When the interface between crystalline ReRu and amorphous HfO₂, with 4.5 interfacial O atoms per nm² is calculated with r²SCAN (remark: a learned potential made the glass), the metal work function after separation from the dielectric is 5.666 eV and the ideal work of separation with unrelaxed surfaces is 2.062 J/m^2. When the interface between crystalline Zr₃AlC₄ and amorphous HfSiO₄, with 7 interfacial O atoms per nm² is calculated with r²SCAN (remark: a learned potential made the glass), the metal work function after separation from the dielectric is 4.563 eV. We ran r²SCAN on GaOs on amorphous Al2O3 (remark: a learned potential made the glass) and found that its metal work function after separation from the dielectric is 4.323 eV and its ideal work of separation with unrelaxed surfaces is 0.799 J/m^2. When crystalline V3Ru on amorphous Al2O3 with 2 O/nm² between them is calculated with r²SCAN (remark: a learned potential made the glass), the metal work function after separation from the dielectric is 4.692 eV and the ideal work of separation with unrelaxed surfaces is 2.454 J/m^2. When Zn on amorphous ZrO2 is calculated with r²SCAN (remark: a learned potential made the glass), the metal work function after separation from the dielectric is 4.141 eV and the ideal work of separation with unrelaxed surfaces is 0.889 J/m^2. When crystalline AlRu on amorphous HfO2 with 7 O/nm² between them is calculated with r²SCAN (remark: a learned potential made the glass), the metal work function after separation from the dielectric is 4.825 eV and the ideal work of separation with unrelaxed surfaces is 2.691 J/m^2. When Mo3Nb on amorphous ZrO2 is calculated with r²SCAN (remark: a learned potential made the glass), the metal work function after separation from the dielectric is 3.985 eV and the ideal work of separation with unrelaxed surfaces is 3.031 J/m^2. When crystalline Ru3Pb on amorphous ZrO2 is calculated with r²SCAN (remark: a learned potential made the glass), the metal work function after separation from the dielectric is 4.236 eV and the ideal work of separation with unrelaxed surfaces is 1.384 J/m^2.